We ran r2SCAN+rVV10, at 300 K with vibrations on Hf2AlN MAX phase and found that its mean atomic volume at T = 300 K (r²SCAN, lattice vibrations included) is 15.65 Å³/atom. We ran Boltzmann equation in the hybrid HSE06 on CuMgV2O7 in Cc (temperature: 300) and found that its mean relative phonon linewidth at 300 K (BTE, HSE06) is 3.17 % and its wave-like tunneling fraction of κ_L at 300 K from the Boltzmann transport equation with HSE06 is 26.51 %. We ran r2SCAN+rVV10 on Te3SeO8 in P-1 and found that its rigidity modulus is 21 GPa and its elastic modulus (E) is 55 GPa. When ScMnSi in P-62m is calculated with r²SCAN, the volume per atom is 16.5 Å³/atom. When BiScO3 in R3c is calculated with r²SCAN, the mass per unit volume is 7.27 g/cm³, the decomposition energy (negative if stable) is 27 meV/atom and the cohesive energy (E_coh) is 5.51 eV/atom. When LaY3S6 in P21/m is calculated with strained cells' levels (r2SCAN, without spin-orbit coupling), the electron deformation potential is 3.5 eV. When Mg4Fe3GaO4(BO3)4 in Pm is calculated with r2SCAN+U, the maximum on-site magnetic moment is 3.98 μB, the saturation magnetization is 0.00 T and the energy change from FM to the most stable non-FM ordering is -17 meV per magnetic atom. When Bi4InTe7 in P-3m1 is calculated with Meep, on r2SCAN+rVV10, the wire-grid polarizer extinction ratio at 193 nm is 11.4 dB and the pass-axis transmittance of the wire grid at 193 nm is 24 %. We ran r²SCAN on Co2Al2Si in P-3m1 and found that its net magnetization is 0.00 μB per atom. We ran r2SCAN+U on Ba2MnTiO5 in Ima2 and found that its volume per atom is 14.7 Å³/atom. When Nd3N2Cl (0001) in P63/mmc is calculated with r2SCAN+rVV10, the E_surf is 0.71 J/m2. We ran Boltzmann equation in r2SCAN on Ca6Al2O in C2/m and found that its proportion of κ_L due to wave-like phonon tunnelling at 300 K (Boltzmann equation, r2SCAN) is 12.72 % and its mean relative phonon linewidth at 300 K (r2SCAN) is 4.8 %.